Computed values

At the r2SCAN level, BaCaGe (barium calcium germanide) (Pnma) shows a ΔE_f of -0.72 eV per atom.

At the r2SCAN level, MnAl5 (R-3c) (no spin) shows a ΔE_f of -0.04 eV per atom.

At the r²SCAN+rVV10 level, CdZnMnTe3 (Imm2) shows a ΔE_f of -0.52 eV per atom.

At the HSE06 level, CaB2C6 (P6/mmm) shows a ΔE_f of -0.17 eV per atom.

At the r²SCAN+rVV10 level, PbSe3 (P21/m) shows a ΔE_f of -0.24 eV per atom.

According to r2SCAN, CaAuBi (P63mc) has a ΔE_f of -0.77 eV per atom.

According to r2SCAN, Li6ZnO4 (lithium zinc oxide) (P4_2/nmc) has a ΔE_f of -1.94 eV per atom.

At the r²SCAN+rVV10 level, Cu2MgSiSe4 (Pmn2_1) shows a ΔE_f of -0.63 eV per atom.